DFT results

Crystal; Space group; Case; Functional; Remark; Substitution energy E_sub [eV]
Sn₃PtS₃Se₅; P3m1, No. 156; Sb-for-Sn substitution (SbSn) (site 2 of 3), substitution level 1/9; SevenNet-l3i5 (machine-learned potential); doubtful: it includes the strain energy of another functional's geometry; 0.6